DFT results

At the ωB97M-V//ωB97X-D3(BJ) level, gaseous GaHF2 (name: difluorohydridogallium) shows a F 2p contribution to the hole orbital after ionisation without geometry relaxation of 55 %, a H 1s contribution to the hole orbital after ionisation without geometry relaxation of 33 %, a Ga 4s contribution to the hole orbital after ionisation without geometry relaxation of 5 % and a root-mean-square radius of the orbital emptied on vertical ionisation of 1.8 Å.

According to ωB97M-V//ωB97X-D3(BJ), gaseous RhF5 (name: rhodium pentafluoride) has a F 2p contribution to the hole orbital after ionisation without geometry relaxation of 54 %, a Rh 4d contribution to the hole orbital after ionisation without geometry relaxation of 45 % and a root-mean-square radius of the orbital emptied on vertical ionisation of 1.5 Å.

At the ωB97M-V//ωB97X-D3(BJ) level, gaseous TaF5 (name: tantalum pentafluoride) shows a F 2p contribution to the hole orbital after ionisation without geometry relaxation of 99 % and a root-mean-square radius of the orbital emptied on vertical ionisation of 1.8 Å.

According to ωB97M-V//ωB97X-D3(BJ), gaseous Ga(CF3)3 (name: tris(trifluoromethyl)gallium) has a F 2p contribution to the hole orbital after ionisation without geometry relaxation of 43 %, a C 2p contribution to the hole orbital after ionisation without geometry relaxation of 25 %, a Ga 4p contribution to the hole orbital after ionisation without geometry relaxation of 15 %, a C 2s contribution to the hole orbital after ionisation without geometry relaxation of 11 %, a fraction of the vertically ionized orbital outside the occupied free-atom shells of 6 % and a root-mean-square radius of the orbital emptied on vertical ionisation of 2.1 Å.

At the ωB97M-V//ωB97X-D3(BJ) level, gaseous Zr(CF3)(OMe)3 (name: trimethoxo(trifluoromethyl)zirconium) shows a F 2p contribution to the hole orbital after ionisation without geometry relaxation of 35 %, a C 2p contribution to the hole orbital after ionisation without geometry relaxation of 24 %, a C 2s contribution to the hole orbital after ionisation without geometry relaxation of 13 %, a Zr 4d contribution to the hole orbital after ionisation without geometry relaxation of 10 %, an O 2p contribution to the hole orbital after ionisation without geometry relaxation of 8 % and a fraction of the vertically ionized orbital outside the occupied free-atom shells of 5 %.

According to ωB97M-V//ωB97X-D3(BJ), gaseous AsF5 (name: arsenic pentafluoride) has a F 2p contribution to the hole orbital after ionisation without geometry relaxation of 100 % and a root-mean-square radius of the orbital emptied on vertical ionisation of 1.8 Å.